Calculations on thermal ALD of Mo on Mo(110) from MoOF4, then HCOOH (doses: 10 Pa for 2 s then 100 Pa for 10 s, with 5 s purges) with a mean-field microkinetic model on r2SCAN+rVV10//rev-vdW-DF2 (worse than guessing on published processes) (remark: this model missed its lab check; saturation is unsure, as dense layers rebuild the surface; self-limited growth, with solid C favoured; not yet steady) yield a net Mo GPC at 100 °C of 0.33 atoms/nm².
Calculations on the 28 Zn atoms in non-crystalline In–Ga–Zn oxide with [In]:[Ga]:[Zn] = 2:1:2 (defect-free, quenched sample 5) with LAK on r2SCAN geometries (remark: such values missed their lab check; a learned potential made the glass) yield a ⁶⁷Zn C_Q magnitude averaged over all sites of 21.2 MHz, a mean absolute ⁶⁷Zn C_Q of the 23 ZnO4 sites of 22.6 MHz and a mean absolute ⁶⁷Zn C_Q of the 5 ZnO5 sites of 14.5 MHz.